First-principles data

Task: estimate the HSE result for vanadium on the Ti site in K₂CdTiO₄ (space group I4̄) (on 1 of 4 sublattice sites).
Answer: calculated widest gap near the Fermi level 2.557 eV, calculated gap between filled and empty levels 1.922 eV, net spin moment of the cell 1 μB and largest spin moment on one atom 0.929 μB

Task: estimate the r²SCAN result for LaCoPoO6 (space group P312).
Answer: elastic constant C33 180.3 GPa, elastic constant C44 58.13 GPa, Poisson's ratio (Hill average) 0.328, longitudinal speed of sound in a polycrystal 5.662 km/s, transverse speed of sound in a polycrystal 2.867 km/s and elastic Debye temperature 400.6 K

Task: estimate the GGA-PBEsol result for Ba₂CaAg₂S₄(010) surface (space group C2/m) (8.1 Å thick).
Answer: surface energy 0.88 J/m²

Task: estimate the HSE result for Ca₄AuSnN₂(010) surface (space group Amm2) (8.7 Å thick).
Answer: density of states within about 0.2 eV of the Fermi level 0.314 states/eV per atom